| Compound | Space group | Case | Method | Remark | per-atom excess energy E_exc vs. bulk (0 K, extra atoms vs. Hf metal) [eV/atom] | E_excess/A_nominal at 0 K (surplus atoms vs. metallic Hf) [J/m2] |
|---|---|---|---|---|---|---|
| HfN | Fm-3m | free-standing 1.17 nm thick (111) film, 9 atomic layers, both faces Hf-terminated | r2SCAN | not checked against measurements; magnetic here, unlike the bulk, perhaps spuriously | 0.253 | 2.07 |